DFT results

- BaGaF<sub>5</sub> (P2<sub>1</sub>2<sub>1</sub>2<sub>1</sub>): an optimally tuned hybrid (PBE-based, with a spin-orbit correction) computed direct–fundamental bandgap difference (optimally tuned hybrid functional) 0.00 eV
- Ca<sub>2</sub>Sn<sub>3</sub>O<sub>8</sub> (C2/m): an optimally tuned hybrid (PBE-based, with a spin-orbit correction) computed direct–fundamental bandgap difference (optimally tuned hybrid functional) 0.28 eV
- Al2SbAs (I-42d): an optimally tuned hybrid (PBE-based, with a spin-orbit correction) computed direct–fundamental bandgap difference (optimally tuned hybrid functional) 0.00 eV
- MgMoN<sub>2</sub> (P6<sub>3</sub>/mmc): an optimally tuned hybrid (PBE-based, with a spin-orbit correction) computed direct–fundamental bandgap difference (optimally tuned hybrid functional) 0.91 eV
- CsY2CuS4 (Cmcm): an optimally tuned hybrid (PBE-based, with a spin-orbit correction) computed direct–fundamental bandgap difference (optimally tuned hybrid functional) 0.04 eV